NaMnP2O7 (C2, no. 5) (element: Na) was studied in r2SCAN+U, where its mean binding energy of the Na equals 4.23 eV per atom, its mean voltage for removing all the Na equals 4.23 V, its swelling with the Na, against the emptied crystal equals 15.9 %, its energy above rivals with all the Na removed equals 38 meV per atom and its mean voltage of taking out all its Na equals 4.23 V.
Cr(OH)Cl2·H2O (Cm) was studied in r2SCAN+U+rVV10, where its density equals 2.54 g/cm³.
YPdSb (P6_3mc, no. 186) was studied in r2SCAN meta-GGA, where its volume equals 22.5 Å³/atom.
Within r2SCAN meta-GGA, CaIrP (I4_1md, no. 109) is found to have a shear modulus of 43 GPa and a Young's modulus of 116 GPa.
K2Si3Cl14 (Pm, no. 6) was studied in r2SCAN+rVV10, where its volume equals 30.6 Å³/atom.
Ca2AlTaO6 (P2_1/c, no. 14) was studied in DFT (PBE), where its energy of formation equals -3.06 eV/atom.
HgZrAs2O6 (R-3, no. 148) was studied in r2SCAN meta-GGA, where its density equals 4.07 g/cm³, its energy above competing phases equals 127 meV/atom and its cohesive energy equals 4.68 eV/atom.
Within r2SCAN meta-GGA, TaVSi (P4/nmm) is found to have an energy of formation of -0.63 eV/atom.
NaBeP (P-6m2, no. 187) was studied in HSE06 hybrid DFT, where its computed least direct gap equals 2.34 eV.
Within PBEsol+DMFT at 600 K with a fixed double counting, paramagnetic, Na2CoS2 (Ibam, no. 72) (double counting: fixed, kelvin: 600) is found to have a paramagnet's gap by DMFT of 0.0 eV, a paramagnet's largest lasting local moment along one axis by DMFT of 2.0 μB and a largest instantaneous local moment along one axis by DMFT of 2.19 μB.
AuIn2 (P-3m1) was studied in DFT (PBE), where its energy of formation equals -0.16 eV/atom. When AuIn2 (Fm-3m) is measured, the formation enthalpy is -0.26 eV/atom (298.15 K).
Within r2SCAN meta-GGA, PdAs2 (Pnnm, no. 58) is found to have a density of 7.53 g/cm³, an energy above competing phases of 23 meV/atom, a cohesive energy of 3.60 eV/atom and a states at Fermi level of 0.26 per eV per atom. Measurements on PdAs2 (pyrite, Pa-3) find a density of 7.94 g/cm³ (298 K).
Within r2SCAN+rVV10, Cs5U2S4ICl8 (Immm, no. 71) is found to have an energy of formation of -2.00 eV/atom.
Within r2SCAN meta-GGA, Sc2FeSi2 (C2/m) is found to have a size of the spin polarisation at Fermi level of 0.0 %.
Within r2SCAN meta-GGA, Co2Pd2Be (I4/mmm, no. 139) is found to have an energy of formation of -0.01 eV/atom.
Within optB86b-vdW, Bi2AlS4I (C2/m) is found to have an energy of formation of -0.64 eV/atom.